{"compound": "KSnCl3", "space_group": "Cmc21", "method": "r2SCAN meta-GGA", "r2SCAN electronic dielectric constant": 3.39}
{"compound": "delafossite AgScO2", "space_group": "R-3m", "method": "r²SCAN+rVV10", "density ρ [g/cm^3]": 5.63, "energy above the lowest-energy combination of other phases [meV per atom]": -24, "cohesive energy per atom [eV/atom]": 5.80}
{"compound": "triclinic Rb2Na2In2O3", "space_group": "P-1, No. 2", "method": "HSE06 hybrid DFT", "computed E_g (direct) [eV]": 1.71}
{"compound": "cubic BaSrZr2O6", "space_group": "Fm-3m, No. 225", "system": "(110) surface plane", "method": "r²SCAN+rVV10", "specific surface energy [J m-2]": 1.46}